{"compound": "orthorhombic (Pca2_1) Hf0.5Zr0.5O2(001) ferroelectric capacitor with Ta-terminated TaN(111) electrodes at zero bias", "system": "8 cation planes thick, ordered alloy, rock-salt TaN strained to fit the film, abrupt single-domain model, polarization counted from cubic fluorite, with 1 O removed for each outermost cation at its top interface, polarized away from the top interface, at the interface that the polarization points toward", "method": "r2SCAN+rVV10", "remark": "not checked against measurements", "number of contacts per unit area between film O and electrode Ta atoms [per nm²]": 10.1, "shortest O(film)–Ta(electrode) distance [Å]": 1.99, "avg. contact length, film O to electrode Ta [Å]": 2.12, "number of contacts per unit area between film Zr and electrode Ta atoms [per nm²]": 15.1, "shortest Zr(film)–Ta(electrode) distance [Å]": 2.90, "avg. contact length, film Zr to electrode Ta [Å]": 3.32}